Simulation summary

With WC, we obtain for Hg₃MgTe₄ in P4̄m2 (remark: without LO-TO splitting) a top zone-centre optical mode of 274 1/cm.
With r2SCAN, we obtain for Ga₆RhLa in P4/mmm a D(E) averaged from about 0.2 eV below to about 0.2 eV above EF of 0.311 states/eV per atom.
Calculations on MoTiV₂S₈ in Pmm2 with LAK yield a D(E) averaged from about 0.4 eV below to about 0.4 eV above EF of 0.331 states/eV per atom, a spin polarization ratio near the Fermi energy of 22.93 % and a highest spin moment of any atom of 0.926 μ_B.
Calculations on GaZn₂LiO₄ in I4̄2m with PBEsol+D3(BJ) yield a mean atomic volume of 11.3 Å^3/atom.
With r2SCAN, we obtain for In₃AuP₂Se₂ in P4̄m2 (cell parameters taken from AgIn₃P₂Se₂) a lowest zone-centre optic mode frequency (negative when imaginary) of -25.77 1/cm.
With HSE06, we obtain for CrLi₂OCl₅ in Cm a calculated band gap Eg of 2.63 eV.
Calculations on CoTiSi in P6₃mc with HSE06 yield a K0 of 193 GPa.
With r2SCAN, we obtain for yttrium scandate in Imma (pressure: 5 GPa) (remark: without LO-TO splitting) a top zone-centre optical mode of 734 1/cm.